* H + RuOF₄ → HF + RuOF₃ (abstraction, gas phase): r2SCAN-D4//ωB97X-D3(BJ) (remark: the same calculation in ωB97M-V missed its lab check on transition metals' reaction enthalpies) reaction enthalpy at 298 K -227.7 kJ/mol
* thermal ALD of Ru on Ru(0001) from Ru(CH3)Cp(CO)2, then CH3CH2I, then H2, doses: 10 Pa for 2 s then 100 Pa for 10 s then 100 Pa for 10 s, with 5 s purges: a mean-field microkinetic model on r2SCAN+rVV10//rev-vdW-DF2 (worse than guessing on published processes) (remark: this model missed its lab check; the model has no sink for the precursor's carbon, so any that stays limits growth; no growth of Ru, with solid C favoured; that may be false, as this functional puts deposition too far uphill) net Ru growth per cycle (200 °C) 0.00 atoms/nm², net Ru growth per cycle (300 °C) 0.00 atoms/nm²
* hexagonal HfRhSn [P6̄2m], r2SCAN-relaxed structure: PBEsol ballistic conductance per area (across the (0001) plane) 0.488 ×10¹⁵ S/m², ballistic conductance per area (across the (10-10) plane) 0.0762 ×10¹⁵ S/m², ballistic conductance per area (across the (11-20) plane) 0.0749 ×10¹⁵ S/m², ballistic conductance per area (across the (10-11) plane) 0.426 ×10¹⁵ S/m²
* wurtzite ZnO [P63mc], Zr on Zn's site: DD-RSH-CAM distance from the Zr atom to its nearest neighbour, O (charge +2) 1.96 Å, displacement of the Zr atom from the lattice site (charge +2) 0.05 Å
* amorphous Si3N4 with 4.3 NH2 and 4.3 NH per nm², surface Si atom (bonded to 4 N; 3.6 Å below the adsorbate-free surface's top heavy atom) beside intact adsorbed Mo(NMe2)4, coverage 0.86 per nm²: r2SCAN ΔSCF on r2SCAN+rVV10 geometries (remark: its lab check passed, but had no case like this; one small patch, and a learned potential made the glass; the surface is metastable, as it has a lower form; partly dissociated, with a bond stretched by over 18%; a bond of the surface opens) core-level Si 2p3/2 binding energy (from the vacuum level of the adsorbate-free surface, calibrated to one measured line) 105.37 eV, core-level Si 2p3/2 binding-energy shift (relative to the substrate's own line) 0.13 eV, initial-state part of the Si 2p3/2 shift (relative to the substrate's own line) 0.21 eV, final-state (screening) part of the Si 2p3/2 shift (relative to the substrate's own line) -0.08 eV
* asymmetric 41.0° grain boundary (1 -11 7)/(3 -3 1) (Σ57) in L12 Al3Sc: PBEsol + Landauer transport (remark: the same calculation in r2SCAN missed its lab check on pure metals' clean boundaries) specific resistance 1.99 fΩ m², mean electron reflection probability (incident from the (1 -11 7) grain) 53.4 %, mean electron reflection probability (incident from the (3 -3 1) grain) 52.7 %, Landauer conductance per area 0.2662 ×10¹⁵ S/m²
* polar orthorhombic (Pca21) ZrO₂ with Gd on 6.25% of the cation sites and compensating vacancies on 1.56% of the O sites, biaxially strained (-1%) (111) film, one Zr₃₀Gd₂O₆₃ special quasi-random supercell, monodomain state, direction 1 the long axis and direction 3 the polar axis, with P measured from fluorite: LDA (remark: not checked against measurements; the polar phase is strongly distorted) elastic constant C11 279 GPa, elastic constant C22 429 GPa, elastic constant C33 416 GPa, elastic constant C23 155 GPa, elastic constant C13 111 GPa, elastic constant C12 165 GPa
* bare W(110) surface, reaction HfCp(NMe2)3 → Hf(C5H5)(NMe2)2* + NMe2* (HfCp(NMe2)3 = (cyclopentadienyl)tris(dimethylamido)hafnium) at a full inhibitor layer of ethanethiol (bound by EtSH → C2H5S* + ½ H2; 6.1 per nm²), less one molecule per cell,, 1.48 nm² supercell: optB88-vdW//r2SCAN+rVV10 (remark: not checked against measurements; from a constrained structure, not a true saddle; the inhibitors move aside, over an unknown barrier) transition-state energy (relative to the separated reactants) 2.83 eV, activation barrier (from the adsorbed state) 3.41 eV, shift of the transition-state energy by the inhibitor (inhibited less uninhibited surface, each at its best site) 5.06 eV